Compound, System, Method, Remark, Result
clean 2×1-reconstructed Si(001) surface, "band of the scissor of SiH2 bonded to Ge and Si (one mode per cell) at the reacting site after the step Si2H6(g) → Si2H5* + H* (at neighbouring atoms of two dimers in one row (bare Si and bare Ge)), 2.4 nm² cell", r2SCAN+rVV10, "not checked against measurements; this method's intensities are noisy on Si and Ge, and weak ones by twofold or more; the product may have lower forms", "infrared intensity (per cell, field normal to the surface) 12 km/mol"
α-cristobalite SiO2(101) with 4.9 single silanols per nm², "band of the O-H stretch of OH bonded to Si (2 modes per cell) at the reacting site before the step O-H* + InMe3 → O-InMe2* + CH4, 1.6 nm² cell", r2SCAN+rVV10, not checked against measurements, "infrared intensity (per cell, field normal to the surface) 8.9 km/mol"
"NH2/H-terminated AlN(10-10) (one NH2 on each surface Al, one H on each surface N)", "band of the skeletal bend at CH2 bonded to C and N (mixed with the antisymmetric Hf-N stretch of N bonded to two C and Hf; skeletal bend at N bonded to two C and Hf; one mode per cell) at the reacting site after the step N-H* + Hf(NEtMe)4 → N-Hf(NEtMe)3* + HNEtMe, 0.9 nm² cell", rev-vdW-DF2, not checked against measurements; the product may have lower forms, "infrared intensity (per cell, field normal to the surface) 1.9 km/mol"
"α-Al2O3(1-102) (hydroxylated, terminal OH: 4.1 nm⁻², bridging OH: 4.1 nm⁻²)", "band of the bend of OH bonded to Al (5 modes per cell), 1.2 nm² cell", DFT-PBEsol, "not checked against measurements; rough, from few k-points", "infrared intensity (per cell, summed over both in-plane directions) 760 km/mol"
β-Si3N4(0001) surface terminated with 6.0 NH2 and 6.0 NH per nm², "band of the scissor of NH2 bonded to Si (mixed with the antisymmetric deformation of CH3 bonded to N; one mode per cell) at the reacting site after the step N-H* + SiMe2(NMe2)2 → N-SiMe(NMe2)2* + CH4, 1.5 nm² cell", rev-vdW-DF2, not checked against measurements; the product may have lower forms, "infrared intensity (per cell, field normal to the surface) 4.9 km/mol"
"OH/H-terminated GaN(10-10) (one OH on each surface Ga, one H on each surface N)", "band of the O-H stretch of weakly hydrogen-bonded OH bonded to Ga (6 modes per cell), 1.0 nm² cell", r2SCAN+rVV10, not checked against measurements, "infrared intensity (per cell, field normal to the surface) 56 km/mol"
bare (111)-oriented Cu, "band of the C-C stretch of CH3 bonded to C (mixed with the rock of CH3 bonded to C; skeletal bend at S bonded to C and two Cu; one mode per cell) at the reacting site after the step EtSH → SEt* + H* (EtSH dissociates at a bond to H), 0.9 nm² cell", DFT-PBEsol, not checked against measurements; the product may have lower forms, "infrared intensity (per cell, field normal to the surface) 0.0 km/mol"
fully passivated Ge(100)-2×1 with one OH on each dimer atom along one side of the row and one H on each along the other, "band of the antisymmetric N-C stretch of CH3 bonded to N (mixed with the skeletal bend at Hf bonded to three N and O; 3 modes per cell) at the reacting site after the step O-H* + Hf(NMe2)4 → O-Hf(NMe2)3* + HNMe2, 1.3 nm² cell", DFT-PBEsol, not checked against measurements; the product may have lower forms, "infrared intensity (per cell, field normal to the surface) 41 km/mol"
"OH-covered monoclinic HfO2(-111) (2.3 terminal OH nm⁻², 2.3 bridging OH nm⁻²)", "band of the antisymmetric deformation of CH3 bonded to Si (6 modes per cell) at the reacting site after the step O-H* + SiMe3Cl → O-SiMe3* + HCl, 1.3 nm² cell", DFT-PBEsol, "not checked against measurements; the product may have lower forms; rough, from few k-points", "infrared intensity (per cell, summed over both in-plane directions) 11 km/mol"
hydroxylated β-Ga2O3(010) bearing 5.8 terminal OH and 5.8 μ-OH per nm², "band of the O-H stretch of hydrogen-bonded OH bonded to Ga (2 modes per cell), 1.4 nm² cell", rev-vdW-DF2, not checked against measurements, "infrared intensity (per cell, field normal to the surface) 22 km/mol"
bare (110)-oriented Mo, "band of the symmetric C-H stretch of CH2 bonded to C and S (one mode per cell) at the reacting site after the step EtSH → SEt* + H* (EtSH dissociates at a bond to H), 1.1 nm² cell", DFT-PBEsol, not checked against measurements; the product may have lower forms, "infrared intensity (per cell, field normal to the surface) 0.7 km/mol"
bare (0001)-oriented Ru, "band of the up-and-down vibration of H bonded to three Ru (2 modes per cell) at the reacting site after the step H2 → H* + H* (H2 dissociates at a bond to H), 1.0 nm² cell", rev-vdW-DF2, not checked against measurements; the product may have lower forms, "infrared intensity (per cell, field normal to the surface) 0.3 km/mol"
clean Si0.5Ge0.5(001)-2×1, "band of the rock of AsH2 bonded to Si (one mode per cell) at the reacting site after the step AsH3(g) → AsH2* + H* (at the two atoms of one dimer (bare Si and bare Si)), 2.5 nm² cell", r2SCAN+rVV10, "not checked against measurements; this method's intensities are noisy on Si and Ge, and weak ones by twofold or more; the product may have lower forms", "infrared intensity (per cell, field normal to the surface) 1.6 km/mol"